Simulation summary

monoclinic Rb4AgAuP2 [C2/m, no. 12]
functional: r2SCAN+rVV10
volume: 30.2 Å³/atom

monoclinic Ta2Nb2C3 [C2/m, no. 12]
functional: r2SCAN
mean Bader basin volume (Ta): 14.3 Å³
mean Bader basin volume (Nb): 12.3 Å³
mean Bader basin volume (C): 11.3 Å³

monoclinic Cs2Li2PaTe4 [C2/m, no. 12]
functional: r2SCAN+rVV10
shear modulus: 14.2 GPa
Young's modulus: 35.8 GPa
Poisson ratio: 0.26
density: 5.28 g/cm³
hydrostatic bulk modulus: 24.7 GPa
universal anisotropy index: 0.26

hexagonal Sc3Mg2Ni3 [P63/mcm, no. 193]
functional: r2SCAN
resistivity times mean free path along worst axis: 18.3 ×10⁻¹⁶ Ω m²